When a nitrogen-on-oxygen substitution complexed with a nitrogen-on-oxygen substitution (N_O–N_O) in monoclinic IGZO (InGaZnO₄) [#10] (Ga and Zn ordered in rows, charge +2, spin 1, on the O site with 2 Ga and 2 Zn at a mean 1.99 Å and the O site with 3 In and 1 Zn at a mean 2.12 Å, about C1 symmetry, nucleus: O with 2 Ga at 1.90 to 1.96 Å and 2 Zn at 2.02 to 2.10 Å, 3.64 Å from the atom with the most spin) is calculated with PBEsol on HSE06 geometries (remark: the ground state is unsure), the ¹⁷O isotropic hyperfine coupling constant is -8.11 MHz, the ¹⁷O anisotropic HFCC A_aniso (A∥ = A_iso + 2A_aniso) is -1.64 MHz, the ¹⁷O nuclear quadrupole coupling e²Qq/h is 3.31 MHz and the spin-up minus spin-down electron count in the atom's Voronoi cell is 0.019 electrons.
We ran RPBE//rev-vdW-DF2 on the reaction Al(N(CH3)2)(Cp)* → Al(N(CH3)2)* + (Cp)* on Al/Cu-terminated θ-CuAl2(101) (remark: this method puts whole depositions too far uphill) and found that its surface reaction energy ΔE, each adsorbate in its own cell is 0.30 eV.
We ran PBEsol on HSE06 geometries on a cadmium-on-gallium substitution complexed with a zinc-on-gallium substitution (Cd_Ga–Zn_Ga) in gallium nitride (GaN) (charge 0, spin 1, about C1 symmetry, nucleus: Ga with 4 N at 1.93 to 1.95 Å, 4.8 Å from the atom with the most spin) and found that its C_Q(⁶⁹Ga) is 9.58 MHz and its spin-up minus spin-down electron count in the atom's Voronoi cell is 0.001 electrons.
When an O atom (bonded to 1 In and 3 Zn; to 2 In and 3 Zn without the defect; 2.66 Å from the defect) at an O vacancy holding one H (charge +1; as H on metal; the missing O was bonded to 4 Zn; nearest metals Zn at 1.9 Å, Zn at 1.9 Å, Zn at 2.1 Å, Zn at 2.6 Å and Zn at 3.2 Å) in amorphous InZnO_x (In/Zn = 1/5) is calculated with HSE06 on r2SCAN geometries (remark: such values missed their lab check; a learned potential made the glass), the C_Q(¹⁷O) is 1.40 MHz.
When the aqueous cleavage of the Ti-O bond of Ti(OH)3-OTi(OH)3 (a cluster model of TiO2) by Cl⁻ (3 further explicit waters, etchant at 1 mol/L, a path on which the metal first binds the new group) is calculated with PBE0-D3(BJ)/SMD//B3LYP-D4 (remark: this method missed its lab check; includes the metal's uptake of water; the metal may hold too few waters; forms with a further bridge, which can be much lower, were left out), the ΔG of TS1 for Ti-Cl bond formation at 25 °C with respect to the separate reactants is 62.7 kJ/mol, the G(intermediate) − G(separated reactants) at 25 °C (bond intact, new non-aqua ligand on the metal) is 39.9 kJ/mol, the Gibbs free energy of TS2 (Ti–O bond cleavage) relative to the separated reactants at 25 °C is 45.2 kJ/mol and the ΔG_PC relative to isolated reactants (T = 25 °C) is 54.9 kJ/mol.
When Mo(C₆H₆)₂* → Mo(cyclo[CCHCHCHCHCH])(C₆H₆)* + H* on Mo(321) with 6.6 CO per nm² adsorbed beforehand (supercell area of 1.67 nm²) is calculated with harmonic transition-state theory on optB88-vdW//rev-vdW-DF2 (remark: the same calculation in rev-vdW-DF2 missed its lab check on clean surfaces' barriers; may be too fast, as any rise to the separated fragments isn't counted), the log₁₀ of the reaction probability per gas-surface collision at 300 °C, without blocking by the layer is 0.0.
When gallium hopping between interstitial positions in hexagonal vanadium nitride (VN) [#187] is calculated with DFT-r2SCAN (remark: not checked against measurements), the migration energy for three-dimensional diffusion is 1.82 eV and the solution energy at the highest saddle point, relative to bulk Ga is 12.57 eV.
We ran HSE06 on r2SCAN geometries on an added Ru atom in a-Ge₂As₃Se₅ (average of the lowest-energy sites of the cells) (remark: not checked against measurements; a learned potential made the glass; the guest binds to a flaw of the glass in some cells; charge or spin leaves the guest in some cells; a charge between them is left out, as it didn't stay on the guest; inside a band) and found that its trap level E_t − E_v (4+/2+) is -0.26 eV.
When a rhodium-on-hafnium substitution (Rh_Hf) in HZO (HfZrO₄) [#4] (atomically ordered alloy) is calculated with DFT-r2SCAN, the Bader charge of the Rh atom in charge state +3 is 1.93 e, the Bader charge of the Rh atom in charge state +2 is 1.96 e, the Bader charge of the Rh atom in charge state +1 is 1.83 e, the Bader charge of the Rh atom in charge state 0 is 1.66 e, the Bader charge of the Rh atom in charge state -1 is 1.39 e and the Bader charge of the Rh atom in charge state -2 is 1.07 e.
When an O atom (bonded to 3 Hf at 2.05 to 2.43 Å; 4.3 Å into the amorphous HfO2 from the interface) in a stack of bilayer of a-HfO₂ on top of a-InGaZn₄O₇ is calculated with PBEsol ΔSCF on HSE06 geometries (remark: atoms' shifts narrowly missed their lab check; one small model of the interface), the O 1s binding energy shift relative to the average inside the amorphous HfO₂ is -0.33 eV, the initial-state O 1s core-level shift with respect to the average line position inside the a-HfO₂ is -0.21 eV and the final-state term of ΔE_B(O 1s) relative to the mean line inside the a-HfO₂ is -0.12 eV.
We ran RPBE//rev-vdW-DF2 on the reaction AlI3* → AlI2* + I* on Al/Sc-terminated Al3Sc(111) precovered with 3.0 (Cp) per nm² (2.03 nm² cell) (remark: may include a further rebuilding of the surface; it binds differently on the clean surface; the clean surface's cell may differ in width) and found that its ΔE_a,app (covered − clean), with gas-phase reference states is 1.47 eV.
We ran HSE06 on r2SCAN geometries on an O atom (bonded to 4 In at 2.10 to 2.26 Å) in amorphous InZnO_x (In/Zn = 2/1) (undefected host, quenched structure no. 3) (remark: such values missed their lab check; a learned potential made the glass) and found that its C_Q(¹⁷O) is -1.83 MHz.
When the band of the Si-O stretch of OH bonded to Hf and Si (mixed with the torsion of OH bonded to Si; 2 modes per cell) at the reacting site before the step Hf-O-H* + TiCl4 → Hf-O-TiCl3* + HCl (earlier: HfCl4 binds at O-H and loses Cl as HCl, then H2O replaces the grafted group's Cl with OH, releasing HCl (three times)) on α-cristobalite SiO₂(101) surface with 4.9 single silanol groups per nm² (1.6 nm² surface cell) is calculated with DFT-PBEsol (remark: such values missed their lab check in r2SCAN+rVV10), the harmonic freq. (intensity-weighted avg.) is 842 cm^-1.
When a Zn atom (bonded to 4 O; 3.84 Å from the defect) at interstitial H (charge -1; as a hydroxyl; nearest metals Zn at 2.3 Å, Zn at 2.5 Å, Zn at 2.8 Å, Zn at 3.0 Å and Zn at 3.4 Å) in amorphous GaZnO_x (Ga/Zn = 1/5) is calculated with DFT-r2SCAN (remark: such values missed their lab check; a learned potential made the glass; metals trap two of the electrons, and in HSE06 such forms are almost never as stable as charge +1; includes a lasting rearrangement of the glass), the C_Q(⁶⁷Zn) is 20.1 MHz and the electric field gradient asymmetry parameter is 0.39.
When the etch step (*N)2(*NH)Si(OH) + H2O(g) + H2O(g) → (*N)(*NH)Si(OH)2 + *NH + H2O(g) (H2O breaking the Si-N back bond (to *N), with a second H2O as the proton's relay) on amorphous Si₃N₄ with NH₂ and NH surface densities of 4.3 and 4.3 nm⁻² (fourfold-coordinated Si, initially 1.64 Å from O and 1.71/1.79/1.86 Å from its N neighbors, 1.86 Å bond dissociates, 1.16 nm² simulation cell) is calculated with HSE06-D3(BJ)//r2SCAN+rVV10 (remark: not checked against measurements; its edge-sharing tetrahedra may be unusually reactive; one patch of a glass that a learned potential made; one site of one small amorphous model; the surface is metastable, as it has a lower form), the relative energy of the separated products (separated reactants = 0) is -1.77 eV.
We ran optB88-vdW//rev-vdW-DF2 on CH3CH(CH3)OH adsorbed on Rh(111) precovered with 2.5 Me-amd per nm² (1.57 nm² cell, Me-amd: N,N'-dimethylacetamidinate) (remark: the same calculation in rev-vdW-DF2 missed its lab check on clean surfaces; the clean surface's cell may differ in width; it binds differently on the clean surface) and found that its ΔE_ads relative to the clean surface (positive = weaker adsorption) is -0.12 eV.